| compound | case | method | shortest central atom–ligand distance d(Co–C) [angstrom] | longest center-to-ligand Co–C distance [angstrom] | cobalt–nitrogen distance [angstrom] | Co–O distance (center to ligand) [angstrom] | ∠C–Co–C [deg] | smallest angle between Co–C and Co–N bonds at the same Co atom [deg] |
|---|---|---|---|---|---|---|---|---|
| gaseous Co(CO)2(NO)(thf)⁺ | doublet, cation of: dicarbonyl(nitrosyl)(tetrahydrofuran)cobalt | ωB97X-D3(BJ) | 1.943 | 1.973 | 1.810 | 1.991 | 99 | 101 |